{"compound": "ordered Cd0.75Zn0.25Te", "space_group": "Pmn2_1, No. 31", "method": "r2SCAN+rVV10", "mean atomic volume [Å³ per atom]": 32.9}
{"compound": "Cs16Li16Co7O28(PO4)", "space_group": "P1, No. 1", "method": "r2SCAN+U", "formation energy from the elements [eV atom⁻¹]": -1.72}